Simulation summary

Calculations on Pd diffusion along the coincidence interface of Cu(111) with Ti-terminated TiN(111) (matched at 4:3 surface cells, rotated by 30°, TiN strained by -2.4% and -2.4%) with DFT-PBEsol (remark: the same calculation in r2SCAN missed its lab check; an idealized interface; may depend on the cell's width) yield a ΔE for moving the solute from its most stable bulk Cu site to the segregation site (negative = downhill) of -0.27 eV. Calculations on Sc solute at the fcc Cu Σ3 (111)[1-10] STGB (coherent twin) (with 1.51 solute atoms per square nanometre) with DFT-PBEsol (remark: the same calculation in r2SCAN missed its lab check; the solute's site lies off the boundary plane) yield an impurity segregation energy at its preferred segregation site, relative to its preferred site in bulk copper (negative if bound) of 0.05 eV. With RPBE+D4, we obtain for Co diffusion along the coincidence interface of Cu(111) with two sheets of graphene (12:13 interface supercell, layers twisted by 16.1°, graphene lattice strained -1.5% and -1.5%) (remark: the same calculation in r2SCAN missed its lab check; an idealized interface; its electronic state is unsure; its dispersion energy is unsure) a ΔE for moving the solute from its most stable bulk Cu site to the segregation site (negative = downhill) of 0.04 eV. Calculations on S diffusion along the coincidence interface of Cu(111) with two sheets of 2H-MoS2 (19:12 supercell match, relative rotation 6.6°, with the strain (-0.2% and -0.2%) applied to MoS2) with RPBE+D4 (remark: the same calculation in r2SCAN missed its lab check; an idealized interface) yield a ΔE for moving the solute from its most stable bulk Cu site to the segregation site (negative = downhill) of -0.91 eV. Calculations on Ag diffusion along the coincidence interface of Cu(111) with C-terminated 3C-SiC(-1-1-1) (matched at 13:9 surface cells, rotated by 13.9°, SiC strained by -1.4% and -1.4%) with DFT-PBEsol (remark: the same calculation in r2SCAN missed its lab check; an idealized interface) yield a ΔE for moving the solute from its most stable bulk Cu site to the segregation site (negative = downhill) of -0.04 eV.